DFT results

PBEsol predicts that a neutral O vacancy (site 2 of 3) in Sr2CaNbO6 (P21/c) (40-atom cell, from the pure elements) has a formation enthalpy of -0.7 eV.